Computed values

Compound  Space group  System  Theory  Remark  Result
low-density amorphous structure of InGaZnO$_4$ at 5.53 grams per cubic centimetre  -  Ga atom (bonded to 4 O; 3.66 Å from the defect) at an O vacancy (charge +2; the missing O was bonded to 2 In and 1 Ga; nearest metals In at 2.2 Å, Ga at 2.3 Å, In at 2.4 Å, In at 3.3 Å and Ga at 3.6 Å)  LAK on r2SCAN geometries  such values missed their lab check; a learned potential made the glass  ⁷¹Ga quadrupolar coupling constant C_Q 5.1 MHz
α-cristobalite SiO2(101) with 4.9 NH2 per nm²  -  etch step (*O)3Si(NH2) + HF(g) + NH3(g) → (*O)2SiF(NH2) + *OH + NH3(g) (HF breaking the Si-O back bond, with NH3 as the proton's relay), 1.63 nm² cell  HSE06-D3(BJ)//r2SCAN+rVV10 with a CCSD(T) cluster correction  r2SCAN+rVV10 missed its lab check on barriers; the surface is metastable, as it has a lower form  activation barrier relative to the adsorbed reactants 1.04 eV; E(TS) − E(separated reactants) -0.04 eV; reverse activation barrier measured from an intermediate state 0.16 eV
monoclinic HfO2  P21/c  Ti on Hf's site next to a vacancy of O, charge -1, spin 1/2, on the O site with 3 Hf at a mean 2.08 Å, about C1 symmetry, nucleus: O with 3 Hf at 2.10 to 2.22 Å and 1 Ti at 2.19 Å, 2.19 Å from the atom with the most spin  DD-PBE0 on HSE06 geometries  -  isotropic ¹⁷O HFCC 3.00 MHz; axial component of the ¹⁷O hyperfine tensor, (A∥ − A$_{iso}$)/2 1.79 MHz; ¹⁷O NQCC 0.90 MHz; integrated spin magnetization in the atom's Voronoi volume 0.015 electrons
H-saturated Si(100)-2×1 (two H per dimer, one on each Si)  -  band of the antisymmetric C-H stretch of CH3 bonded to N (one mode per cell) at the reacting site after the step Si-H* + Hf(NEtMe)4 → Si-NEtMe* + HfH(NEtMe)3, 1.2 nm² surface cell  DFT (PBEsol)  the product may have lower forms  mean bond length ⟨r⟩ of the stretching bonds 1.104 Å
Co(acac)2 adsorbed on Si-terminated CoSi2(111)  -  acac: acetylacetonate  optB88-vdW//rev-vdW-DF2  the same calculation in rev-vdW-DF2 missed its lab check  adsorbate binding energy (negative = attractive) -1.99 eV; formation energy (reference phases: Co(s), CH$_4$(g), H$_2$O(g), H$_2$(g)) 8.96 eV
pristine Mo(110)  -  reaction BuSH → SBu* + H* (by S-H scission; BuSH = butanethiol), 1.12 nm² periodic slab, gas held at 10 Pa  transition-state theory on rev-vdW-DF2//r2SCAN+rVV10  this method missed its lab check on sticking probabilities  log10(net TOF / s⁻¹) at 150 °C, without competing reactions 4.4; log10(net TOF / s⁻¹) at 250 °C, without competing reactions 4.4; log10(net TOF / s⁻¹) at 350 °C, without competing reactions 4.3; log10(net TOF / s⁻¹) at 450 °C, without competing reactions 4.3
a 6-atom Cu cluster on Ru(0001), with a full layer of H in fcc hollows  -  unreacted with the surface  RPBE  the same calculation in r2SCAN+rVV10 missed its lab check  energy of the heaped or upright form less the flat-lying form -0.18 eV
reaction of RuCl4 with Si2H6 to form Ru(SiH3)Cl3 and SiH3Cl in the gas phase  -  -  ωB97X-D3(BJ)  -  Si-Cl distance (new bond, second product) 2.05 Å; MBO(Si–Cl) for the new bond in the second product 1.13; Hirshfeld (stockholder) charge on the second product's Si atom 0.34 e
solid V(acac)2O  -  molecular crystal, space group P-1, 2 formula units per primitive cell  rev-vdW-DF2  this method missed its lab check on differences between like compounds; melting and decomposition are ignored; this method overstates metal-organics' vapor pressures, on average over tenfold; this functional's sublimation energies depend on the pseudopotentials  log10(p$_{vap}$/Pa) at 25 °C -5.8; log10(p$_{vap}$/Pa) at 125 °C 0.2; log10(p$_{vap}$/Pa) at 175 °C 2.1; log10(p$_{vap}$/Pa) at 225 °C 3.7; solid–vapour equilibrium temperature at 1 Torr 448 K
monoclinic O$_2$Zr  P2$_1$/c  complex of a H interstitial defect and a Si-for-Zr substitution, C1 geometry, q = +1  PBEsol at r2SCAN's lattice  -  d(H–O) at the defect 1.007 Å; H···O distance from the defect H atom to the nearest acceptor it points toward 1.685 Å; average Si–O bond length over 4 bonds to the defect Si 1.663 Å